r2SCAN+rVV10 gives the (0001) surface of Fe4Ni (R-3m) (10.0 Å film) a workfunction of 4.85 eV.
HSE gives Ti$_{3}$Mo$_{5}$(010) (C2/m) (6.7 Å thick) a workfunction of 4.77 eV.